Simulation summary

Crystal	Space group	Case	Theory	Remark	Result
hexagonal La2O3	P-3m1	Sr on La's site next to a vacancy of O, in its lowest form at each charge	r2SCAN meta-GGA	not checked against measurements	acceptor level (0/−) above E_v 3.69 eV; pressure dependence of the (0/-1) level above E_V, d(E_T − E_V)/dP 22 meV/GPa; rate of change with pressure of E_C − E_T for the (0/-1) level -21 meV/GPa
bilayer of GaSe-type GaInTe2 (Te-Ga-In-Te from the bottom) in AbbA BccB stacking	-	sites lettered from the bottom, anions in capitals	optB86b-vdW	not checked against measurements	ΔV (top vacuum − bottom vacuum) -244.3 mV; rigid-layer shear mode frequency 13.0 cm^-1; interlayer breathing mode frequency in the rigid-layer approximation 20.8 cm^-1
otherwise hydrogen-covered germanium (110) surface	-	reaction GeCl2(g) → GeCl2* (addition to dangling bonds; the Ge atom bridges the two sites) at two bonded surface atoms (bare Ge and bare Ge), 1.36 nm² cell	rev-vdW-DF2//r2SCAN+rVV10	not checked against measurements	product energy referenced to the separated reactants -0.51 eV
chlorine-on-oxygen substitutional defect in amorphous indium-gallium-zinc oxide (In:Ga:Zn molar ratio of 4:1:1)	-	-	DD-PBE0	a learned potential made the glass; not checked against measurements; a lower hop is often missed; one hop doesn't show how mobile it is; the sites that gave a value needn't be typical	site-to-site σ of the lowest single-hop barrier, Cl moving in charge state +1 0.84 eV
reaction N2H4* → 2 NH2* on Ru(10-15) precovered with 1.2 chd per nm²	-	1.69 nm² cell, chd: 1,3-cyclohexadiene	r2SCAN+rVV10//rev-vdW-DF2	not checked against measurements	ΔE_r (each adsorbed species calculated separately) -2.66 eV
gas-phase reaction WF₅I + HI → WF₄I₂ + HF	-	-	transition-state theory with Eckart tunneling on ωB97M-V//ωB97X-D3(BJ)	this method missed its lab check on rates; part of the path wasn't followed, so the barrier may be higher	decadic logarithm of the reaction rate constant in cm³ per molecule per second at 100 °C in the high-pressure limit -28.8; decadic logarithm of the reaction rate constant in cm³ per molecule per second at 200 °C in the high-pressure limit -25.6; decadic logarithm of the reaction rate constant in cm³ per molecule per second at 300 °C in the high-pressure limit -23.5; decadic logarithm of the reaction rate constant in cm³ per molecule per second at 400 °C in the high-pressure limit -21.9
amorphous oxide of In and Ga in the atomic ratio 1:1	-	O atom (bonded to 2 In and 1 Ga; 2.66 Å from the defect) at an O vacancy with one H 2.5 Å away (charge -1; as H on metal; the missing O was bonded to 3 In; the metals nearest to the vacant site are In at 1.6 Å, In at 1.9 Å, In at 2.2 Å, Ga at 3.2 Å and In at 3.5 Å)	r2SCAN meta-GGA	such values missed their lab check; a learned potential made the glass; metals trap two of the electrons, and in HSE06 such forms are almost never as stable as charge +1	C_Q (e²qQ/h) of ¹⁷O 5.31 MHz; quadrupolar asymmetry parameter η_Q 0.56
rock salt MgO	-	Ga-Ti pair (Ga_Mg–Ti_Mg), charge -1, spin 1, about C2v symmetry, nucleus: Ga with 6 O at 2.18 to 2.43 Å, part of the defect, 2.74 Å from the atom with the most spin	r2SCAN on HSE06 geometries	-	⁶⁹Ga quadrupole coupling constant -14.8 MHz; net spin within the atom's Voronoi cell -0.013 electrons
amorphous In-Ga oxide (In:Ga = 2:1)	-	O atom (of a hydroxyl; neighbours In at 2.24 Å (which has 3 O), In at 2.29 Å (5 O), In at 2.33 Å (7 O); H at 0.994 Å; 0.99 Å from the defect) at interstitial H (charge -1; as a hydroxyl; nearest metals In at 2.6 Å, In at 2.6 Å, In at 2.6 Å, Ga at 2.8 Å and In at 2.9 Å)	r2SCAN meta-GGA	not checked against measurements; a learned potential made the glass; it may ionize in a larger cell; metals trap two of the electrons, and in HSE06 such forms are almost never as stable as charge +1; without the cell's charged background, about 0.2 eV higher per unit of positive charge; with the core hole its sign may differ	initial-state chemical shift of the O 1s binding energy from its mean in the defect-free film 0.24 eV; initial-state O 1s core-level binding energy shift relative to the same atom in the defect-free structure -0.33 eV
SiCl₂N(CH₃)₂* dissociating to N(CH₃)₂* + SiCl₂* on Mo/Si-terminated tetragonal MoSi₂ (110)	-	-	RPBE//rev-vdW-DF2	-	activation energy from the adsorbed reactant 0.97 eV
amorphous InGaZnO4 of low density (4.75 g/cm³)	-	Ga atom (bonded to 4 O; to 5 O without the defect; 2.40 Å from the defect) at an O vacancy (charge +2; the missing O was bonded to 3 In and 1 Ga; nearest metals In at 2.0 Å, In at 2.2 Å, Ga at 2.4 Å, In at 2.8 Å and Zn at 3.6 Å)	r2SCAN meta-GGA	such values missed their lab check; a learned potential made the glass; includes a lasting rearrangement of the glass	⁷¹Ga quadrupolar coupling constant C_Q 9.7 MHz; quadrupolar asymmetry parameter η_Q 0.43
hydroxylated monoclinic HfO2(-111), with 2.3 terminal OH and 2.3 bridging OH per nm²	-	band of the Si-O stretch of O bonded to Hf and Si (one mode per cell) at the reacting site after the step O-H* + SiCl4 → O-SiCl3* + HCl, 1.3 nm² cell	rev-vdW-DF2	the product may have lower forms	average length of the stretching bonds 1.643 Å
outward migration of nitrogen at the Si/Ti-terminated (0001) surface of Ti₅Si₃	-	the most weakly bound atom of an adsorbed layer of 4.2 N atoms/nm² (2 per cell), with the others left on the surface, from its most stable site 2.15 to 4.3 Å deep to that up to 2.15 Å deep	BEEF-vdW on rescaled rev-vdW-DF2 geometries	not checked against measurements	E_a (overall, without ZPE) 3.24 eV
C	Fd-3m	Al on C's site next to Al on C's site, charge +1, spin 1/2, about Cs symmetry, nucleus: C with 3 C at 1.50 to 1.51 Å and 1 Al at 1.94 Å, with the most spin	r2SCAN on HSE06 geometries	in a test radical the isotropic part was over 25% off the all-electron value	¹³C isotropic hyperfine parameter a_iso 68.2 MHz; ¹³C anisotropic hyperfine parameter b (A∥ = a + 2b) 34.9 MHz
amorphous oxide of Ga and Zn in the atomic ratio 5:1	-	Ga atom (bonded to 5 O at 1.88 to 2.07 Å), defect-free, quenched sample 5	HSE06 on r2SCAN geometries	such values missed their lab check; a learned potential made the glass	⁷¹Ga quadrupolar coupling constant C_Q 9.5 MHz
the reaction AlH(N(CH3)2)2* → Al(N(CH3)2)2* + H* on Al-terminated D023-ZrAl3(110)	-	-	harmonic transition-state theory on r2SCAN+rVV10//rev-vdW-DF2	the same calculation in rev-vdW-DF2 missed its lab check on barriers	log10 k_f(200 °C) in s⁻¹ 9.3; log10 k_f(300 °C) in s⁻¹ 10.1; log10 k_f(400 °C) in s⁻¹ 10.7; 300 °C reverse rate constant per site at unit coverages, log10(k/s⁻¹) 11.4; log10 of the reactive sticking probability at 300 °C 0.0
amorphous oxide of In and Zn in the atomic ratio 1:3	-	O atom (bonded to 2 In and 2 Zn at 1.98 to 2.23 Å), defect-free, quenched sample 7	r2SCAN meta-GGA	such values missed their lab check; a learned potential made the glass	C_Q (e²qQ/h) of ¹⁷O 2.03 MHz; quadrupolar asymmetry parameter η_Q 0.48
amorphous oxide of Ga and Zn in the atomic ratio 1:1	-	O atom (bonded to 1 Ga and 2 Zn; 2.89 Å from the defect) at an O vacancy (charge 0; the missing O was bonded to 2 Ga and 1 Zn; nearest metals Ga at 1.6 Å, Zn at 1.7 Å, Ga at 2.8 Å, Zn at 3.0 Å and Ga at 3.2 Å)	r2SCAN meta-GGA	not checked against measurements; a learned potential made the glass; with the core hole its sign may differ	initial-state chemical shift of the O 1s binding energy from its mean in the defect-free film -0.49 eV; initial-state O 1s core-level binding energy shift relative to the same atom in the defect-free structure 0.01 eV
hexagonal GaN	-	Ga-site Pd, charge 0, spin 3/2, about C3v symmetry, nucleus: Ga with 4 N at 1.95 to 1.96 Å, 5.18 Å from the atom with the most spin	HSE06 hybrid DFT	the isotropic part lacks core polarization	isotropic hf interaction constant a of ⁶⁹Ga -1.69 MHz; Ga-69 dipolar hyperfine constant A_dip (A∥ = A_iso + 2A_dip) 0.14 MHz
adsorbate-free anatase TiO₂(101)	-	ordered monolayer of the phosphonic acid C11H26NO3P (R-PO(OH)2 → RPO3H* + H*, R = 11-aminoundecyl, H* on a surface anion), 2.58 molecules per nm², 1 per cell	rev-vdW-DF2	-	number of gauche defects in the chains 0 per cell; average number of bonds to the surface 2 per molecule; average distance from the adsorbate's O to the surface Ti atoms it is bonded to 2.01 Å
the reaction CH3CH(CH3)OH* → CH3CH(CH2)OH* + H* on Ir(111) precovered with 1.9 (MeCp) per nm²	-	1.61 nm² cell	r2SCAN+rVV10//rev-vdW-DF2	the same calculation in rev-vdW-DF2 missed its lab check on clean surfaces' barriers; any barrier to entering the layer is left out	E_TS − E(gas-phase reactant) -0.12 eV
Si₄O₅N₂ with an amorphous structure	-	reaction Si-N + HBr → Si-Br + H-N of one molecule with one Si-N bond, at one 1.73 Å bond picked as typical, with the attacked Si bonded to 2 O and 2 N, and the leaving N to 3 Si at angles of 123° and 125° to the bond, in the product	r2SCAN+rVV10	a learned potential made the glass; the attacked bond doesn't fully break	distance between the attacked Si and the leaving N 2.08 Å; distance from the molecule-derived Br to the attacked Si site 2.29 Å; r(Br_mol···H_transferred) 3.80 Å; interatomic distance between the departing N and the migrating H 1.03 Å
amorphous In-Ga-Zn-O (In:Ga:Zn = 5:1:6)	-	O atom (bonded to 2 In, 1 Ga and 1 Zn; 2.67 Å from the defect) at an O vacancy holding one H (charge -1; as H on metal; the missing O was bonded to 2 In and 1 Ga; nearest metals Ga at 1.6 Å, In at 1.7 Å, In at 2.4 Å, Zn at 3.3 Å and Zn at 3.7 Å)	r2SCAN meta-GGA	such values missed their lab check; a learned potential made the glass; it may ionize in a larger cell; metals trap two of the electrons, and in HSE06 such forms are almost never as stable as charge +1	C_Q (e²qQ/h) of ¹⁷O 3.06 MHz; quadrupolar asymmetry parameter η_Q 0.34
adsorbate-free Ni(111)	-	surface Ni atom (bonded to H and 9 Ni; level with the adsorbate-free surface's top heavy atom; one of 4 alike) beside the adsorbed product of the step H2 → H* + H* (H2 dissociates at a bond to H), coverage 1.20 per nm²	r2SCAN ΔSCF on r2SCAN+rVV10 geometries	the product may have lower forms; about the mean of a spin-split line	Ni 2p3/2 binding energy shift relative to the substrate peak -0.22 eV; Ni 2p3/2 BE shift from the substrate line (initial-state part only) -0.39 eV; Ni 2p3/2 core-level shift from the substrate line (final-state part only) 0.17 eV
amorphous oxide of In and Zn in the atomic ratio 5:1	-	In atom (neighbours O at 2.04, 2.06, 2.09 and 2.28 Å; nearest metal Zn at 3.19 Å; 1.94 Å from the defect) at an O vacancy with one H 2.3 Å away (charge 0; as H on metal; the missing O was bonded to 3 In; the metals nearest to the vacant site are In at 1.9 Å, In at 2.1 Å, In at 2.2 Å, In at 2.9 Å and In at 3.3 Å)	LAK on r2SCAN geometries	a learned potential made the glass; it may ionize in a larger cell; this form is never the stable one in HSE06	s-projected atomic spin population (PAW sphere) 0.040 electrons; p-electron spin moment of the atom within its PAW sphere 0.037 electrons; d contribution to the atomic spin moment inside the PAW sphere 0.009 electrons
zinc blende ZnS	-	Al-H pair (Al_Zn–Hᵢ), charge 0, C3v symmetry, local vibrational mode: the highest of 5, mainly a stretch of Al-H	RPBE at r2SCAN's lattice	-	harmonic wavenumber for a supercell of 64 lattice sites with single-k-point sampling 1626 cm^-1
amorphous In-Ga-Zn-O (In:Ga:Zn = 3:2:1)	-	Ga atom (bonded to 4 O; 3.58 Å from the defect) at interstitial H (charge -1; as H on metal; nearest metals In at 1.8 Å, In at 1.9 Å, Ga at 2.9 Å, Ga at 3.0 Å and Ga at 3.1 Å)	LAK on r2SCAN geometries	such values missed their lab check; a learned potential made the glass; usually not the lowest form at this charge; includes a lasting rearrangement of the glass; the sign means little, as η is near 1	⁷¹Ga quadrupolar coupling constant C_Q -20.3 MHz
c-BN	-	B-site Fe, charge -2, 3 unpaired electrons, no free-carrier scattering	r2SCAN + T-matrix and Boltzmann transport	this method missed its lab check on dopants that give free carriers; the defect's scattering is probably a little low; leaves out scattering by the defect's spin or reorientation	lattice heat conductivity for 1 × 10¹⁷ defects per cubic centimetre at room temperature 811 W/m-K; lattice component of the thermal conductivity at room temperature with 1 × 10¹⁸ defects per cm³ 783 W/m-K; lattice thermal conductivity κ_l (300 K, 1e19 defects/cm³) 644 W/m-K; phonon thermal conductivity at room temperature and a defect density of 1 × 10²⁰ cm⁻³ 322 W/m-K; phononic thermal conductivity at room temperature with 1 × 10²¹ defects per cubic centimetre 103 W/m-K
ZrSiO4	I41/amd	N on O's site next to a vacancy of O, in its lowest form at each charge	HSE06 hybrid DFT	the spin is unsure; the pair may not be bound; its two charges lie on unlike sites or axes; not checked against measurements	transition level (−/3−) above E_v 6.33 eV; pressure dependence of the (-1/-3) level above E_V, d(E_T − E_V)/dP 21 meV/GPa; rate of change with pressure of E_C − E_T for the (-1/-3) level 6 meV/GPa
GeTe	R3m	polar rhombohedral structure, in compression along [10-10], other stresses relaxed	r2SCAN meta-GGA	past the first instability in r2SCAN	transverse strain perpendicular to the loading direction and to [-12-10] at 24% compressive strain 12.8 %
initially bare Cu(111), after adding 9.1 Cl per nm²	-	one impact of a neutral 35 eV Ar atom, incident along the normal, on a line that passes 0.84 Å from Cl 1.6 Å above the top and 0.17 Å from Cu 0.4 Å below the top, slab at 0 K, at the moment of the greatest force on the projectile	PBEsol on r2SCAN geometries	not checked against measurements; one trajectory, not a mean	potential energy change ΔE_pot from the resting slab and far-off projectile 12.19 eV
the reaction SiF2N(CH3)2* → SiFN(CH3)2* + F* on Si/Ti-terminated C54-TiSi2(131) (axes a < b < c)	-	-	optB88-vdW//rev-vdW-DF2	not checked against measurements	ΔE_r (each adsorbed species calculated separately) -0.44 eV